## bare Cu(111) versus amorphous Si2N2O with 1.7 NH2, 3.4 OH and 3.4 NH per nm², initial uptake of HfCl4 after the inhibitor (dimethylamino)trimethylsilane (100 Pa; a layer with a one-molecule gap in each cell wherever it stays), precursor supplied at 10 Pa
transition-state theory on r2SCAN+rVV10 (no better than guessing on published processes) results
remark: this method missed its lab check on sticking probabilities; first steps on ideal surfaces, not a film's selectivity; one patch of a glass that a learned potential made; the limits are for a further step that takes 1 s or no time; the slab has a lower form; this approach missed its lab check on selectivity
lower limit of log10 r$_{uptake}$(Cu(111)) − log10 r$_{uptake}$(Si$_2$N$_2$O) at 150 °C: -2.7
lower limit of log10 r$_{uptake}$(Cu(111)) − log10 r$_{uptake}$(Si$_2$N$_2$O) at 250 °C: -4.5
lower limit of log10 r$_{uptake}$(Cu(111)) − log10 r$_{uptake}$(Si$_2$N$_2$O) at 350 °C: -5.6
upper limit of the common logarithm of the uptake rate on Cu(111) divided by that on Si$_2$N$_2$O, 150 °C: 0.3
upper limit of the common logarithm of the uptake rate on Cu(111) divided by that on Si$_2$N$_2$O, 250 °C: 1
upper limit of the common logarithm of the uptake rate on Cu(111) divided by that on Si$_2$N$_2$O, 350 °C: 1.6